First-principles data

trigonal TaSnS3Se (P3m1) was studied in r²SCAN+D3(BJ), where its unit cell dimension a equals 3.546 Å and its c-axis lattice parameter equals 12.00 Å. orthorhombic Ag2NiGaF8 (Cmmm) was studied in r2SCAN, where its unit cell dimension a equals 7.116 Å, its b lattice parameter equals 7.456 Å, its c-axis lattice parameter equals 6.107 Å, its ρ equals 5.085 g cm⁻³, its mean distance to the closest neighbouring atom equals 1.955 Å and its shortest interatomic contact equals 1.883 Å.